Computed values

amorphous Al2O3 on amorphous InGaZnO4, Al atom (bonded to 5 O at 1.80 to 1.96 Å; 0.1 Å into the amorphous Al2O3 from the interface) in a stack | HSE06 ΔSCF (remark: atoms' shifts narrowly missed their lab check; one small model of the interface; the frozen core made Al's shifts 12% off in test molecules) | core-level Al 2p binding-energy shift (relative to the mean line inside the amorphous Al2O3) 0.21 eV
amorphous Al2O3 on amorphous InGaZn4O7, Al atom (bonded to 5 O at 1.80 to 2.10 Å; 4.1 Å from the defect's centre; 3.1 Å into the amorphous Al2O3 from the interface) at an O vacancy with added 2 H (charge +4; 0.3 Å into the amorphous InGaZn4O7 from the interface) in a stack | PBEsol ΔSCF on HSE06 geometries (remark: atoms' shifts narrowly missed their lab check; one small model of the interface; includes a wider rearrangement of the stack; atoms move off their sites; the passivant doesn't stay bonded at the defect; the frozen core made Al's shifts 12% off in test molecules) | core-level Al 2p binding-energy shift (relative to the mean line inside the amorphous Al2O3 without the defect) 1.82 eV | initial-state part of the Al 2p shift (relative to the mean line inside the amorphous Al2O3 without the defect) 1.96 eV | final-state (screening) part of the Al 2p shift (relative to the mean line inside the amorphous Al2O3 without the defect) -0.14 eV